DFT results

a-HfO2-coated a-InGaZn4O7, Hf atom (bonded to 6 O at 1.91 to 2.41 Å; 4.2 Å from the defect's centre; 4.1 Å into the amorphous HfO2 from the interface) at an O vacancy with added H (charge +3; 5.1 Å into the amorphous HfO2 from the interface) in a stack | PBEsol ΔSCF on HSE06 geometries (remark: atoms' shifts narrowly missed their lab check; one small model of the interface; includes a wider rearrangement of the stack; atoms move off their sites; the passivant doesn't stay bonded at the defect; the defect has rebonded away from its first site; the frozen core made Hf's shifts 21% too large in test molecules) | Hf 4f CLS vs. the same atom with the defect absent 0.30 eV | initial-state contribution to the Hf 4f core-level shift relative to the same atom without the defect 0.28 eV | Hf 4f ΔBE, final-state part (with defect minus without, same atom) 0.02 eV
a-Hf0.5Zr0.5O2-coated a-SiO2, Hf atom (bonded to 6 O at 1.99 to 2.15 Å; 3.7 Å from the defect's centre; 3.3 Å into the amorphous Hf0.5Zr0.5O2 from the interface) at interstitial H (charge +1; 4.6 Å into the amorphous Hf0.5Zr0.5O2 from the interface) in a stack | PBEsol ΔSCF on HSE06 geometries (remark: atoms' shifts narrowly missed their lab check; one small model of the interface; the frozen core made Hf's shifts 21% too large in test molecules) | Hf 4f CLS vs. the same atom with the defect absent 0.17 eV | initial-state contribution to the Hf 4f core-level shift relative to the same atom without the defect 0.19 eV | Hf 4f ΔBE, final-state part (with defect minus without, same atom) -0.02 eV
HfO2-on-silicon system with (001) substrate orientation, Hf atom (bonded to 6 O at 1.98 to 2.21 Å; 2.1 Å from the defect's centre; 6.8 Å into the amorphous HfO2 from the interface) at an O vacancy (charge +2; 6.6 Å into the amorphous HfO2 from the interface) in a stack | r²SCAN ΔSCF on HSE06 geometries (remark: atoms' shifts narrowly missed their lab check; one small model of the interface; a final state kept from drawing electrons into an empty level; the frozen core made Hf's shifts 21% too large in test molecules) | ΔEB(Hf 4f) referenced to the average line position inside the a-HfO2 layer without the defect 0.54 eV
a-HfO2-coated a-SiO2, Hf atom (bonded to 1 H at 1.83 Å and 6 O at 2.05 to 2.38 Å; bonded to the added H; 0.1 Å into the amorphous SiO2 from the interface) at interstitial H (charge -1; 1.8 Å into the amorphous SiO2 from the interface) in a stack | PBEsol ΔSCF on HSE06 geometries (remark: atoms' shifts narrowly missed their lab check; one small model of the interface; the frozen core made Hf's shifts 21% too large in test molecules; includes this model's interface dipole) | ΔEB(Hf 4f) referenced to the average line position inside the a-HfO2 layer without the defect -0.16 eV | ΔE_init(Hf 4f) relative to the mean binding energy inside defect-free a-HfO2 -0.31 eV | ΔBE(Hf 4f), final-state component, w.r.t. avg. BE inside defect-free a-HfO2 0.15 eV
HfO2/SiO2 on a (001)-oriented silicon substrate, Hf atom (bonded to 5 O at 1.98 to 2.25 Å; 2.0 Å from the defect's centre; 2.7 Å into the amorphous HfO2 from the SiO2/HfO2 interface nearest the channel's upper face) at an O vacancy (charge 0; 3.5 Å into the amorphous HfO2 from the SiO2/HfO2 interface nearest the channel's upper face) in a stack | HSE06 ΔSCF (remark: atoms' shifts narrowly missed their lab check; one small model of the interface; without the defect, a final state kept from drawing electrons into an empty level; a final state kept from drawing electrons into an empty level; the frozen core made Hf's shifts 21% too large in test molecules) | Hf 4f CLS vs. the same atom with the defect absent -0.74 eV
monoclinic HfO2 (P21/c), Nb on Hf's site next to interstitial O, charge -1, atom: Hf with 8 O at 2.04 to 2.36 Å, 2.2 Å from the defect | PBEsol ΔSCF on r²SCAN geometries (remark: such values missed their lab check, which had only other elements; the frozen core may make Hf's shifts 10 to 20% too large) | Hf 4f XPS chemical shift relative to the defect-free host -0.27 eV
a-HfO2 on monolayer WS2, Hf atom (bonded to 7 O at 2.01 to 2.39 Å; 2.9 Å from the defect's centre; 2.5 Å into the amorphous HfO2 from the interface) at interstitial H (charge +1; 0.5 Å into the amorphous HfO2 from the interface) in a stack | HSE06 ΔSCF on HSE06+D3(BJ) geometries (remark: atoms' shifts narrowly missed their lab check; one small model of the interface; the frozen core made Hf's shifts 21% too large in test molecules) | Hf 4f CLS vs. the same atom with the defect absent 0.66 eV
a-HfO2 on monolayer MoS2, Hf atom (bonded to 5 O at 1.97 to 2.25 Å and 1 F at 2.07 Å; bonded to the added F; 2.2 Å into the amorphous HfO2 from the interface) at an O vacancy with added F (charge +1; 1.0 Å into the amorphous HfO2 from the interface) in a stack | PBEsol ΔSCF on HSE06+D3(BJ) geometries (remark: atoms' shifts narrowly missed their lab check; one small model of the interface; the frozen core made Hf's shifts 21% too large in test molecules) | Hf 4f CLS vs. the same atom with the defect absent 0.74 eV | initial-state contribution to the Hf 4f core-level shift relative to the same atom without the defect 0.67 eV | Hf 4f ΔBE, final-state part (with defect minus without, same atom) 0.07 eV